DFT results

Task: estimate the DFT-LDA result for Hf₀.₅Zr₀.₅O₂:Ba (Pca2₁, 3.12% cation-site substitution, 1.56% of O sites vacant for charge balance) (single-domain (111) epitaxial film at +3% in-plane biaxial strain, single Zr₁₆Hf₁₅BaO₆₃ SQS, 1 ∥ long axis, 3 ∥ polarization defined relative to the fluorite phase) (remark: not checked against measurements).
Answer: elastic stiffness coefficient c11 (Voigt notation) 290 GPa, elastic stiffness coefficient c22 (Voigt notation) 349 GPa, elastic stiffness coefficient c33 (Voigt notation) 351 GPa, elastic stiffness coefficient c23 (Voigt notation) 107 GPa, elastic stiffness coefficient c13 (Voigt notation) 83 GPa and elastic stiffness coefficient c12 (Voigt notation) 104 GPa

Task: estimate the DFT-LDA result for a (001)-oriented rock-salt MgO/CaO superlattice (cation planes per layer: 2 and 2 alternating, stress: 0, space group: P4/nmm, axes: pseudocubic, a ≤ b) (remark: not checked against measurements).
Answer: a-axis length 4.517 Å, unit-cell dimension b 4.517 Å, lattice parameter c 4.404 Å and volume per formula unit 22.46 Å^3

Q: What does r2SCAN+rVV10 give for the reaction O-SiMe3* + O3 → O-SiMe2(CH2-OOOH)* (oxidant's insertion; following O-H* + SiMe3(NMe2) → O-SiMe3* + HNMe2; the grafted Si is bonded to one O of the surface) on α-cristobalite SiO2(101) with 4.9 single silanols per nm² (1.63 nm² cell)?
A: The C-O bond length of the newly formed bond in the product is 1.42 Å and the H-O bond length of the newly formed bond in the product is 0.97 Å.

Task: estimate the r2SCAN+rVV10 result for a surface O atom (bonded to 2 Ga, and to Si of the adsorbate; 0.2 Å below the adsorbate-free surface's top heavy atom) beside intact adsorbed Si(OEt)4 on bare a-InGaZnO₄ (adsorbed at an areal density of 0.86/nm²) (remark: one small patch, and a learned potential made the glass; at best metastable, as a reacted form is lower).
Answer: d_min(O–Ga) 1.83 Å, largest bonded O–Ga distance 2.17 Å and interatomic distance of the O-Si bond (substrate to adsorbate) 1.68 Å